Calculated properties

Crystal  Space group  Case  Method  Result
hexagonal VWPt6  #187  Au_Pt center (site 2 of 2), 1 in 18  HSE  average DOS within approximately ±0.4 eV of the Fermi level 0.379 states/eV per atom
monoclinic CaV4O10  #6  -  GGA-PBEsol  average DOS within approximately ±0.4 eV of the Fermi level 0.255 states/eV per atom; spin polarisation near the Fermi level 30.32 %; maximum site-projected spin moment 0.407 μB